DFT results

With vdW-DF2, we obtain for Sn3MgSSe3 [R3m] (remark: doubtful: the cell's symmetry or starting geometry may have kept it from a lower structure) a formation energy of -0.7 eV atom⁻¹.
Calculations on monoclinic Mo3WO12 [Cm, #8] (4 GPa) with r²SCAN yield a calculated energy band gap of 1.5 eV.
With HSE, we obtain for Rb2CrF5 [P4/mmm] a maximum site-projected spin moment of 2.559 Bohr magnetons.
With HSE, we obtain for cubic Sr4Br7Cl [P-43m, #215] a calculated energy band gap of 5.3 eV.
With r2SCAN+rVV10, we obtain for monoclinic SnWS2Se2 [Cm, #8] a formation energy of -0.3 eV atom⁻¹.
With DD-RSH-CAM, we obtain for rock-salt CaO [Fm-3m] (-1% biaxial strain in the (111) plane) a calculated minimum direct band gap of 7.384 eV. In experiments on unstrained CaO (NaCl type, Fm-3m), the smallest direct gap is 6.88 eV (single crystal, 2 K, direct gap at X point).
Calculations on rhombohedral KNa2Au3SbP [R3m, #160] (+1.6% equibiaxial strain in (0001)) with SOGGA11-X yield a calculated minimum direct band gap of 2.486 eV.
With GGA-PBEsol, we obtain for tetragonal Ba2SrCaCd [P4/mmm, #123] a formation energy of 0.0 eV atom⁻¹.
With PET-OMAD-S (machine-learned potential), we obtain for half-Heusler HfRhAs a V/N of 18 Å3/atom.
With HSE, we obtain for trigonal In3As2S [P-3m1, #164] an elastic modulus C33 of 124.6 GPa, an elastic modulus C44 of 38.35 GPa, a Poisson's ratio (Voigt–Reuss–Hill average) of 0.272, a polycrystalline longitudinal sound velocity of 4.376 km s⁻¹, a transverse acoustic velocity vT in polycrystalline form of 2.447 km s⁻¹ and a Debye temperature (elastic) of 287.4 K.
With GGA-PBEsol, we obtain for Cu2InScO4 [P2/m] (remark: without LO-TO splitting) a maximum zone-center phonon frequency (no LO-TO splitting) of 672 1/cm.
Calculations on CaCdZn2S4 [Amm2] with r²SCAN yield a frequency of the lowest Γ-point optical mode (negative values denote imaginary frequencies) of 48.54 1/cm, an average high-frequency dielectric constant of 5.015 and a direction-averaged n(0) of 2.239.